Computed values

RPBE//rev-vdW-DF2 run on bond-breaking step that turns adsorbed TiH(NH)F into adsorbed TiH(NH) plus fluorine adatom on N/Ti-terminated TiN(100) (remark: this method puts whole depositions too far uphill) finished: reaction energy (each species adsorbed separately) = 1.20 eV
r2SCAN run on alpha-Al2O3, As_O, charge +5, As relaxed off the site, like an interstitial beside a vacancy finished: on-site force constant of As (softest direction) = 6.5 eV/Å², on-site force constant of As (intermediate direction) = 34.8 eV/Å², on-site force constant of As (stiffest direction) = 37.6 eV/Å²